Computed values

C49 TiSi2 (Cmcm) / PW91 / calculated band gap: 0.00 eV; vs lab value: band gap = 0 eV (C49, metallic, no gap)